compound, case, functional, remark, ¹⁷O quadrupole coupling constant (C_Q) [MHz], electric field gradient asymmetry parameter
amorphous In-Ga-O with In:Ga = 1:5, "O atom (bonded to 1 In and 2 Ga; to 1 In and 1 Ga without the defect; 2.52 Å from the defect) at an O vacancy holding one H (charge -1; as H on metal; the missing O was bonded to 4 Ga; nearest metals Ga at 1.4 Å, Ga at 1.8 Å, Ga at 2.3 Å, Ga at 2.5 Å and Ga at 3.3 Å)", r2SCAN, "such values missed their lab check; a learned potential made the glass; it may ionize in a larger cell; metals trap two of the electrons, and in HSE06 such forms are almost never as stable as charge +1", 6.29, 0.67